r²SCAN predicts that ErPdSn (#62) has a ρ × λ (worst axis) of 26.8 ×10⁻¹⁶ Ω m².

r²SCAN gives Eu2SnO4 (Pbam) a ρ × λ (worst axis) of 138 ×10⁻¹⁶ Ω m² and a spin polarisation of the current of -64 %.

r²SCAN gives Zr4AuC2S (#187) a ρ × λ (worst axis) of 35.2 ×10⁻¹⁶ Ω m² and a spin polarisation of the current of 3 %.

r²SCAN predicts that Sc4Pd3Sn (#166) has a ρ × λ (worst axis) of 16.5 ×10⁻¹⁶ Ω m².

r²SCAN predicts that Zr2Mo3Si4 (Pnma) has a ρ × λ (worst axis) of 40.5 ×10⁻¹⁶ Ω m².

r²SCAN gives MgCrSe2 (#123) a ρ × λ (worst axis) of 28.3 ×10⁻¹⁶ Ω m².

r²SCAN predicts that Ti6Sn2C (P-3m1) has a ρ × λ (worst axis) of 79.4 ×10⁻¹⁶ Ω m².

r²SCAN gives Mg3IrAg (#63) a ρ × λ (worst axis) of 21.1 ×10⁻¹⁶ Ω m².

r²SCAN gives Sr7Au5 (C2/m) a ρ × λ (worst axis) of 40.8 ×10⁻¹⁶ Ω m².

r²SCAN predicts that Mn7Ru6 (#5) has a ρ × λ (worst axis) of 55.7 ×10⁻¹⁶ Ω m².

r²SCAN gives YNi4B2 (P42/mnm) a ρ × λ (worst axis) of 23.4 ×10⁻¹⁶ Ω m².

r²SCAN gives ScFe3B4 (Cmcm) a ρ × λ (worst axis) of 48.4 ×10⁻¹⁶ Ω m².

r²SCAN gives BaCu2Si (#63) a ρ × λ (worst axis) of 43.6 ×10⁻¹⁶ Ω m².

r²SCAN predicts that PdCuZn6 (#166) has a ρ × λ (worst axis) of 9.91 ×10⁻¹⁶ Ω m².

r²SCAN gives Pt3P2 (#15) a ρ × λ (worst axis) of 27.6 ×10⁻¹⁶ Ω m².

r²SCAN gives Ni5As (#12) a ρ × λ (worst axis) of 11.1 ×10⁻¹⁶ Ω m² and a spin polarisation of the current of 49 %.